Computed values

* fluorinated bixbyite Y₂O₃(111) with 3.1 bridging F per nm², recoil ejection of O from the surface, single trajectory, O bonded to 3 Y atoms of the slab and 0.55 Å lower than the highest atom, given 10.79 eV of kinetic energy along the outward normal, 1.94 nm² supercell, T = 0 K: r2SCAN molecular dynamics outward normal displacement of O at t = 4.78 fs 0.54 angstrom, outward normal displacement of O at t = 9.93 fs 1.07 angstrom, outward normal displacement of O at t = 14.83 fs 1.52 angstrom, outward normal displacement of O at t = 21.88 fs 2.04 angstrom, outward normal displacement of O at t = 30.25 fs 2.57 angstrom, outward normal displacement of O at t = 38.07 fs 3.01 angstrom